{"compound": "tetragonal Zr8C4S", "space_group": "P-4m2", "method": "r2SCAN meta-GGA", "formation energy from the elements [eV atom⁻¹]": -0.88}